Calculated properties

r2SCAN meta-GGA run on fcc Rh(111) under a thin melt-quenched SiO2 layer, layer of 39 atoms per nm², mean of 2 samples, 100 Å² surface cell (remark: a learned potential made the layer) finished: mean Rh–O bond distance across the interface between added atoms and substrate = 2.20 Å, mean Rh–Si bond distance across the interface between added atoms and substrate = 2.69 Å